Calculated properties

r2SCAN on HSE06 geometries predicts that a complex of nitrogen substituting for oxygen and nitrogen substituting for oxygen (NO–NO) in monoclinic ZrO2 in P21/c, No. 14 (charge +1, spin 1/2, on the O site with 3 Zr at a mean 2.09 Å and the O site with 3 Zr at a mean 2.09 Å, about C1 symmetry, nucleus: Zr with 6 O at 2.09 to 2.27 Å and 1 N at 2.22 Å, 3.03 Å from the atom with the most spin) has a CQ(⁹¹Zr) of -28.6 MHz and a local spin population from Voronoi analysis of 0.039 electrons.